DFT results

* Ba<sub>2</sub>InBi<sub>2</sub>F in P4<sub>2</sub>/mcm: r2SCAN+rVV10 V/N 33.7 Å^3/atom
* B2 TiRu in Pm-3m, dilute Ir solute: r2SCAN meta-GGA ΔH<sub>sol</sub>(Ir on Ru site) -2.03 eV, heat of solution of iridium on the ruthenium sublattice at the solubility limit -0.12 eV, ΔV per Ir-for-Ru substitution 0.6 Å3, solute–vacancy binding energy of Ir substituting for Ru 0.22 eV
* BeB<sub>12</sub>H<sub>12</sub> in P6<sub>2</sub>: r2SCAN meta-GGA ΔH<sub>f</sub> -0.18 eV/atom
* Cu<sub>2</sub>HgSiTe<sub>4</sub> in Pnma: r2SCAN+rVV10 ΔH<sub>f</sub> -0.10 eV/atom
* tetrahedrite-type Cu<sub>12</sub>Sb<sub>4</sub>Se<sub>13</sub>: r2SCAN meta-GGA (remark: the magnetic order is undecided) magnetic moment per atom 0.06 μB per atom
* CrHg<sub>8</sub>P<sub>15</sub> in P3m1: r2SCAN meta-GGA K<sub>0</sub> 28 GPa
* YZrWOs3 in P63mc, (21-30) surface: r2SCAN meta-GGA E<sub>surf</sub> 2.53 J/m²
* PbIn2Te4 in R-3m: HSE06+D3 computed energy band gap 0.73 eV